Computed values

crystal  space group  system  method  remark  formation energy [eV]
Ag5In3  P3m1, No. 156  neutral V_{Ag} (site 4 of 5), 32-atom host supercell, Ag-rich regime  N12  doubtful: it includes the strain energy of another functional's geometry  0.84